crystal, case, theory, remark, defect-induced shift in the Si 2p binding energy of the same atom [eV]
SiO2 on Si(111), Si atom (bonded to 4 O at 1.61 to 1.63 Å; 3.4 Å from the defect's centre; 1.7 Å into the amorphous SiO2 from the interface) at interstitial H (charge -1; 2.4 Å into the amorphous SiO2 from the interface) in a stack, r2SCAN ΔSCF on HSE06 geometries, atoms' shifts narrowly missed their lab check; one small model of the interface; a bond of the stack has broken; the frozen core made Si's shifts 12% too large in test molecules, -0.30